Computed values

H(ads) on bare Ti(0001), atomic adsorption, at an adsorbate coverage of 0.84 per square nanometre
functional: r2SCAN+rVV10
remark: the slab's magnetism is unchecked; the slab's magnetism is probably much exaggerated
change in surface work function due to the adsorbate: 0.02 eV
absolute net spin population of the adsorbate from Hirshfeld analysis: 0.06 μB